| formula | symmetry | method | remark | result |
|---|---|---|---|---|
| I₃OP | Pmn2₁ | HSE06+D3 | doubtful: the cell may not be fully relaxed | theoretical direct band gap 3.283 eV |
| RbKAgP (rubidium potassium silver phosphide) | P2₁/m | HSE06 | - | theoretical direct band gap 1.902 eV; hole effective mass (harmonic mean over directions) 2.293 m_0 |